[r2SCAN meta-GGA] silicon-I, Ga–Ga complex (Ga_Si–Ga_Si), in its lowest form at each charge: relaxation volume (charge 0) = 8.0 Å³, slope of the formation energy with tensile biaxial strain in the (001) plane (charge 0) = -61 meV/%, slope of the formation energy with tensile strain under uniaxial stress along [110] (charge 0, minimum over orientations) = -71 meV/%, slope of the formation energy with tensile strain under uniaxial stress along [110] (charge 0, maximum over orientations) = 14 meV/%
[DD-r2SCAN] 3C-silicon carbide, Cr incorporated on the Si sublattice, in its lowest form at each charge (remark: not checked against measurements): relaxation volume (charge 0) = 2.9 Å³, slope of the formation energy with tensile biaxial strain in the (001) plane (charge 0) = -58 meV/%, slope of the formation energy with tensile strain under uniaxial stress along [110] (charge 0) = -31 meV/%
[r2SCAN meta-GGA] wurtzite aluminum nitride (P6_3mc), Si–B complex (Si_Al–B_Al), in its lowest form at each charge (remark: not checked against measurements): relaxation volume (charge +1, Fermi level at the valence band top) = -10.3 Å³, relaxation volume (charge +1, Fermi level at the conduction band bottom) = -3.5 Å³, slope of the formation energy with tensile biaxial strain in the (001) plane (charge +1, Fermi level at the valence band top) = 273 meV/%, slope of the formation energy with tensile strain under uniaxial stress along [100] (charge +1, Fermi level at the valence band top, minimum over orientations) = 62 meV/%, slope of the formation energy with tensile strain under uniaxial stress along [100] (charge +1, Fermi level at the valence band top, maximum over orientations) = 154 meV/%
[HSE06 hybrid DFT] monoclinic zirconium dioxide (P2_1/c), Mg incorporated on the Zr sublattice, in its lowest form at each charge (remark: not checked against measurements): relaxation volume (charge -2, Fermi level at the valence band top) = 0.5 Å³, relaxation volume (charge -2, Fermi level at the conduction band bottom) = 1.7 Å³, slope of the formation energy with tensile biaxial strain in the (001) plane (charge -2, Fermi level at the valence band top) = -75 meV/%, slope of the formation energy with tensile strain under uniaxial stress along [100] (charge -2, Fermi level at the valence band top) = -74 meV/%
[r2SCAN meta-GGA] Ni2Al3 (P-3m1), nitrogen displaced off-center from the aluminum lattice site, the 1a Al site: relaxation volume (180-site supercell) = -1.1 Å³, distance from the defect atom to the nearest Ni atom = 1.84 Å, displacement of the N defect atom from the center of its site = 1.08 Å, Bader charge of the N defect atom = -1.35 e
[r2SCAN meta-GGA] diamond-cubic germanium, lattice vacancy, in its lowest form at each charge (remark: the spin is unsure): relaxation volume (charge 0) = -19.7 Å³, slope of the formation energy with tensile biaxial strain in the (001) plane (charge 0, minimum over orientations) = 41 meV/%, slope of the formation energy with tensile biaxial strain in the (001) plane (charge 0, maximum over orientations) = 263 meV/%, slope of the formation energy with tensile strain under uniaxial stress along [110] (charge 0, minimum over orientations) = 20 meV/%, slope of the formation energy with tensile strain under uniaxial stress along [110] (charge 0, maximum over orientations) = 129 meV/%
[HSE06 hybrid DFT] cuprite (copper(I) oxide), H–Cl complex (H_i–Cl_O), in its lowest form at each charge (remark: not checked against measurements): relaxation volume (charge -1, Fermi level at the valence band top) = 1.5 Å³, relaxation volume (charge -1, Fermi level at the conduction band bottom) = -2.3 Å³
[r2SCAN meta-GGA] β-gallium(III) oxide (C2/m), O–Ti complex (O_i–Ti_Ga), in its lowest form at each charge (remark: not checked against measurements): relaxation volume (charge -1, Fermi level at the valence band top) = 12.7 Å³, relaxation volume (charge -1, Fermi level at the conduction band bottom) = 5.4 Å³, slope of the formation energy with tensile biaxial strain in the (001) plane (charge -1, Fermi level at the valence band top) = -209 meV/%, slope of the formation energy with tensile strain under uniaxial stress along [100] (charge -1, Fermi level at the valence band top) = -25 meV/%
[DD-r2SCAN] alpha-quartz SiO2 (P3221), Sb on Si's site, in its lowest form at each charge (remark: not checked against measurements): relaxation volume (charge -1, Fermi level at the valence band top) = 31.5 Å³, relaxation volume (charge -1, Fermi level at the conduction band bottom) = 10.9 Å³, slope of the formation energy with tensile biaxial strain in the (001) plane (charge -1, Fermi level at the valence band top) = -90 meV/%, slope of the formation energy with tensile strain under uniaxial stress along [100] (charge -1, Fermi level at the valence band top, minimum over orientations) = -40 meV/%, slope of the formation energy with tensile strain under uniaxial stress along [100] (charge -1, Fermi level at the valence band top, maximum over orientations) = -37 meV/%
[r2SCAN meta-GGA] IrSi (Pnma), Ir vacancy (remark: the crystal distorts easily, so it may depend on the cell; may depend on the cell's size): relaxation volume (192-site supercell) = -4.1 Å³, distance from the vacant site to the nearest Si atom = 2.26 Å
[RPBE] Ag (Fm-3m), Zr on Ag's site (remark: the same calculation in PBEsol missed its lab check): relaxation volume = 3.3 Å³, slope of the formation energy with tensile biaxial strain in the (111) plane = -18 meV/%, slope of the formation energy with tensile strain under uniaxial stress along [100] = -2 meV/%
[HSE06 hybrid DFT] wurtzite zinc(II) oxide, As incorporated on the Zn sublattice, in its lowest form at each charge (remark: not checked against measurements): relaxation volume (charge +1, Fermi level at the valence band top) = 7.6 Å³, relaxation volume (charge +1, Fermi level at the conduction band bottom) = 10.2 Å³, slope of the formation energy with tensile biaxial strain in the (001) plane (charge +1, Fermi level at the valence band top) = -3 meV/%, slope of the formation energy with tensile strain under uniaxial stress along [100] (charge +1, Fermi level at the valence band top) = -1 meV/%
[DD-r2SCAN] hexagonal gallium(III) nitride, Cd incorporated on the Ga sublattice, in its lowest form at each charge (remark: not checked against measurements): relaxation volume (charge 0) = 8.7 Å³, slope of the formation energy with tensile biaxial strain in the (001) plane (charge 0) = -151 meV/%, slope of the formation energy with tensile strain under uniaxial stress along [100] (charge 0, minimum over orientations) = -79 meV/%, slope of the formation energy with tensile strain under uniaxial stress along [100] (charge 0, maximum over orientations) = -37 meV/%
[r2SCAN meta-GGA] hafnium orthosilicate (I4_1/amd), F incorporated on the O sublattice, in its lowest form at each charge (remark: a doubtful state; not checked against measurements): relaxation volume (charge -1, Fermi level at the valence band top) = 4.9 Å³, relaxation volume (charge -1, Fermi level at the conduction band bottom) = 0.9 Å³, slope of the formation energy with tensile biaxial strain in the (001) plane (charge -1, Fermi level at the valence band top) = 1 meV/%, slope of the formation energy with tensile strain under uniaxial stress along [100] (charge -1, Fermi level at the valence band top, minimum over orientations) = -15 meV/%, slope of the formation energy with tensile strain under uniaxial stress along [100] (charge -1, Fermi level at the valence band top, maximum over orientations) = 17 meV/%
[DFT (PBEsol)] fluorite-type cobalt disilicide, Pd incorporated on the Co sublattice (remark: not checked against measurements): relaxation volume = 8.1 Å³, slope of the formation energy with tensile biaxial strain in the (001) plane = -77 meV/%, slope of the formation energy with tensile strain under uniaxial stress along [100] = -24 meV/%
[HSE06 hybrid DFT] ZB gallium(III) arsenide, P incorporated on the Ga sublattice, in its lowest form at each charge: relaxation volume (charge +2, Fermi level at the valence band top) = 0.7 Å³, relaxation volume (charge +2, Fermi level at the conduction band bottom) = 38.2 Å³, slope of the formation energy with tensile biaxial strain in the (001) plane (charge +2, Fermi level at the valence band top) = -3 meV/%, slope of the formation energy with tensile strain under uniaxial stress along [110] (charge +2, Fermi level at the valence band top) = -2 meV/%
[r2SCAN (VASP)] gold (Fm-3m), substitutional Ag solute on the Au site at a coherent (111) twin boundary: relaxation volume (far from the fault) = -0.1 Å³
[r2SCAN meta-GGA] zinc-blende GaP (F-43m), interstitial B, in the lowest form on its migration path (remark: not checked against measurements): relaxation volume (charge +1, Fermi level at the valence band top) = 16.4 Å³, relaxation volume (charge +1, Fermi level at the conduction band bottom) = 13.4 Å³
[r2SCAN meta-GGA] HfO2 (Pca21), C on O's site next to Ti on Hf's site, in its lowest form at each charge (remark: not checked against measurements): relaxation volume (charge +2, Fermi level at the valence band top) = 0.1 Å³, relaxation volume (charge +2, Fermi level at the conduction band bottom) = 3.6 Å³, slope of the formation energy with tensile biaxial strain in the (001) plane (charge +2, Fermi level at the valence band top) = 3 meV/%, slope of the formation energy with tensile strain under uniaxial stress along [100] (charge +2, Fermi level at the valence band top) = 16 meV/%
[DD-r2SCAN] diamond (carbon), H–Al complex (H_i–Al_C), in its lowest form at each charge (remark: the pair may not be bound): relaxation volume (charge -2, Fermi level at the valence band top) = 15.7 Å³, relaxation volume (charge -2, Fermi level at the conduction band bottom) = 14.0 Å³, slope of the formation energy with tensile biaxial strain in the (001) plane (charge -2, Fermi level at the valence band top, minimum over orientations) = -890 meV/%, slope of the formation energy with tensile biaxial strain in the (001) plane (charge -2, Fermi level at the valence band top, maximum over orientations) = -689 meV/%, slope of the formation energy with tensile strain under uniaxial stress along [110] (charge -2, Fermi level at the valence band top, minimum over orientations) = -584 meV/%, slope of the formation energy with tensile strain under uniaxial stress along [110] (charge -2, Fermi level at the valence band top, maximum over orientations) = -286 meV/%
[r2SCAN meta-GGA] RuAl (Pm-3m), Ag on Ru's site: relaxation volume (216-site supercell) = 3.7 Å³, distance from the defect atom to the nearest Al atom = 2.69 Å, Bader charge of the Ag defect atom = -0.99 e
[HSEsol] IGZO (P2/m), vacancy–vacancy complex (v_O–v_Ga), with its cations ordered, in its lowest form at each charge (remark: not checked against measurements): relaxation volume (charge -1, Fermi level at the valence band top) = 3.0 Å³, relaxation volume (charge -1, Fermi level at the conduction band bottom) = -0.7 Å³, slope of the formation energy with tensile biaxial strain in the (001) plane (charge -1, Fermi level at the valence band top) = -178 meV/%, slope of the formation energy with tensile strain under uniaxial stress along [100] (charge -1, Fermi level at the valence band top) = -40 meV/%
[DD-r2SCAN] α-aluminum oxide, N incorporated on the O sublattice, in its lowest form at each charge (remark: the spin is unsure; not checked against measurements): relaxation volume (charge +1, Fermi level at the valence band top) = 3.6 Å³, relaxation volume (charge +1, Fermi level at the conduction band bottom) = 11.6 Å³, slope of the formation energy with tensile biaxial strain in the (001) plane (charge +1, Fermi level at the valence band top) = -75 meV/%, slope of the formation energy with tensile strain under uniaxial stress along [100] (charge +1, Fermi level at the valence band top, minimum over orientations) = -51 meV/%, slope of the formation energy with tensile strain under uniaxial stress along [100] (charge +1, Fermi level at the valence band top, maximum over orientations) = -6 meV/%
[r2SCAN meta-GGA] WC-type tantalum mononitride, vacancy–In complex (v_Ta–In_Ta), in the lowest form on its migration path (remark: a rival form or path lies close; not checked against measurements): relaxation volume = 0.3 Å³
[r2SCAN meta-GGA] Al3Sc (Pm-3m), Sc on Al's site: relaxation volume (216-site supercell) = 12.1 Å³, distance from the defect atom to the nearest Al atom = 2.91 Å, Bader charge of the Sc defect atom = 1.22 e
[HSE06 hybrid DFT] CuAu-I ordered InGaAs2, missing In atom, an ordered alloy, in its lowest form at each charge (remark: not checked against measurements): relaxation volume (charge -1, Fermi level at the valence band top) = -26.6 Å³, relaxation volume (charge -1, Fermi level at the conduction band bottom) = -43.2 Å³, slope of the formation energy with tensile biaxial strain in the (001) plane (charge -1, Fermi level at the valence band top) = 255 meV/%, slope of the formation energy with tensile strain under uniaxial stress along [100] of the tetragonal cell (charge -1, Fermi level at the valence band top) = 125 meV/%
[HSE06 hybrid DFT] beta-Si3N4 (P63/m), interstitial Hf, in the lowest form on its migration path (remark: not checked against measurements): relaxation volume (charge +2, Fermi level at the valence band top) = 4.9 Å³, relaxation volume (charge +2, Fermi level at the conduction band bottom) = 9.3 Å³
[r2SCAN meta-GGA] bixbyite In2O3 (Ia-3), Be on In's site next to a vacancy of In, in the lowest form on its migration path (remark: the pair may not be bound; a rival form or path lies close; an unsure charge correction; not checked against measurements): relaxation volume (charge -4, Fermi level at the valence band top) = 4.8 Å³, relaxation volume (charge -4, Fermi level at the conduction band bottom) = -16.8 Å³
[r2SCAN meta-GGA] niobium trialuminide (I4/mmm), Ru incorporated on the Al sublattice, the 4d Al site, D022 structure: relaxation volume (256-site supercell) = 1.6 Å³, distance from the defect atom to the nearest Al atom = 2.63 Å, Bader charge of the Ru defect atom = -2.97 e
[DD-r2SCAN] zinc-blende AlAs (F-43m), Al on As's site, in its lowest form at each charge (remark: not checked against measurements): relaxation volume (charge 0) = 10.5 Å³, slope of the formation energy with tensile biaxial strain in the (001) plane (charge 0, minimum over orientations) = -79 meV/%, slope of the formation energy with tensile biaxial strain in the (001) plane (charge 0, maximum over orientations) = -41 meV/%, slope of the formation energy with tensile strain under uniaxial stress along [110] (charge 0, minimum over orientations) = -69 meV/%, slope of the formation energy with tensile strain under uniaxial stress along [110] (charge 0, maximum over orientations) = -8 meV/%
[r2SCAN meta-GGA] titanium disilicide (Fddd), C interstitial, most stable site, C next to 4 Si (remark: rough, from a coarse k-mesh): relaxation volume = 3.4 Å³
[HSE06 hybrid DFT] rock salt magnesia, Au incorporated on the Mg sublattice, in its lowest form at each charge (remark: not checked against measurements): relaxation volume (charge 0) = 10.1 Å³